Formula  System  Method  Voronoi spin population of the atom [electrons]
m-HfO2  substitutional Ag on the Hf site (Ag_Hf), charge 0, spin 1/2, about C1 symmetry, nucleus: Hf with 7 O at 2.07 to 2.16 Å, 2.07 Å from the atom with the most spin  DD-PBE0 on HSE06 geometries  -0.016